First-principles data

Task: estimate the DFT-r2SCAN result for an In atom (with a share of the trapped electrons; neighbours O at 2.12, 2.14, 2.16 and 2.33 Å; nearest metal In at 2.90 Å; 3.68 Å from the defect) at an O vacancy holding one H (charge -1; as H on metal; the missing O was bonded to 3 In; nearest metals In at 2.0 Å, In at 2.2 Å, In at 2.3 Å, Ga at 3.2 Å and Zn at 3.6 Å) in low-density a-InGaZnO₄ model with ρ = 4.75 g·cm⁻³ (remark: a learned potential made the glass; it may ionize in a larger cell; metals trap two of the electrons, and in HSE06 such forms are almost never as stable as charge +1).
Answer: gain of s electrons in the atom's sphere (relative to the same atom without the defect) 0.08